First-principles data

monoclinic Ca$_{2}$NaIO$_{6}$ (space group No. 14), (011) surface, top layer a half layer of Na, then O, from the bulk band edges; r²SCAN; ionization potential: 5.3 eV
monoclinic MnMgBaF$_{7}$ (space group No. 14), (010) surface, top layer F, then F (out of 3 F), 2 F (out of 3 F) and Mg, from the bulk band edges; HSE; ionization potential: 9.4 eV
cubic BiNiTm (space group No. 216), (110) surface, top layer BiNiTm, then BiNiTm, from the bulk band edges; r²SCAN (remark: 4f levels left out); ionization potential: 3.6 eV
LuYO3 (space group C2), (11-1) surface, ending in LuO3 over Lu2YO3, from the bulk band edges; r²SCAN; ionization potential: 5.2 eV
ScAs3S6 (space group P21/m), (10-1) surface, ending in As over S and S, from the bulk band edges; r2SCAN+rVV10; ionization potential: 5.1 eV
orthorhombic WSc$_{3}$O$_{7}$ (space group No. 20), (011) surface, top layer 3 O, then 2 O, from the bulk band edges; r2SCAN+U; ionization potential: 5.4 eV
monoclinic Mg$_{2}$BaSi$_{2}$O$_{7}$ (space group No. 15), (001) surface, top layer MgO, then O, from the bulk band edges; HSE; ionization potential: 7.1 eV
monoclinic BaB$_{2}$S$_{4}$ (space group No. 9), (010) surface, top layer S, then Ba, from the bulk band edges; r²SCAN; ionization potential: 5.8 eV
Cs3BiO3 (space group P213), (110) surface, ending in O over CsO2, from the bulk band edges; r2SCAN+rVV10; ionization potential: 4.2 eV
orthorhombic V$_{2}$O$_{3}$ (vanadium trioxide) (space group No. 45), (110) surface, top layer O, then VO, from the bulk band edges; HSE; ionization potential: 5.1 eV
tetragonal In$_{2}$CuAgSe$_{4}$ (space group No. 82), (101) surface, top layer Cu, then Se and Ag, from the bulk band edges; r2SCAN+rVV10; ionization potential: 5.3 eV
monoclinic WMnSr$_{2}$O$_{6}$ (space group No. 14), (010) surface, top layer O, then O, from the bulk band edges; HSE; ionization potential: 5.9 eV
AgCd2AlS4 (space group I-42m), (001) surface, ending in half a plane of Cd over 2 S, from the bulk band edges; HSE; ionization potential: 6.2 eV
orthorhombic Pr(HPO$_{3}$)(H$_{2}$PO$_{2}$)·2H$_{2}$O (space group No. 19), (010) surface, top layer HO, then H, from the bulk band edges; r2SCAN+rVV10 (remark: 4f levels left out); ionization potential: 7.3 eV
rhombohedral Sc$_{7}$BCl$_{12}$ (space group No. 146), (21$\bar{3}$1) surface, top layer Cl, then ScCl, from the bulk band edges; r²SCAN; ionization potential: 3.1 eV
triclinic Ag$_{2}$AsPSe$_{4}$ (space group No. 1), (1$\bar{1}$0) surface, top layer Se, then As, Se and Ag, from the bulk band edges; HSE; ionization potential: 5.9 eV
orthorhombic Na$_{2}$ZnCl$_{4}$ (sodium tetrachlorozincate) (space group No. 62), (010) surface, top layer a half layer of Na, then Cl, from the bulk band edges; HSE; ionization potential: 8.2 eV
AgHfO(PO4) (space group C2/c), (11-1) surface, ending in Ag over 2 O, from the bulk band edges; r²SCAN; ionization potential: 7.0 eV
tialite (aluminium titanate), (011) surface, top layer O, then TiO, from the bulk band edges; r²SCAN; ionization potential: 7.1 eV
rhombohedral BiCr$_{3}$B$_{4}$O$_{12}$ (space group No. 155), (11$\bar{2}$3) surface, top layer 2 O, then a half layer of O, B (out of BO) and 2 Cr, from the bulk band edges; HSE; ionization potential: 6.9 eV
FeGa2S4 (space group P-3m1), (0001) surface, ending in S over Ga, from the bulk band edges; r2SCAN+rVV10; ionization potential: 4.5 eV
triclinic CoBaP$_{2}$O$_{7}$ (space group No. 2), (001) surface, top layer BaO, then PO$_{2}$, from the bulk band edges; HSE; ionization potential: 6.3 eV
hexagonal potassium hexafluoromanganate, (10$\bar{1}$0) surface, top layer a half layer of K, then F, from the bulk band edges; r2SCAN+U; ionization potential: 7.8 eV
chalcopyrite zinc tin arsenide, (101) surface, top layer a half layer of As, then Zn, from the bulk band edges; HSE; ionization potential: 4.9 eV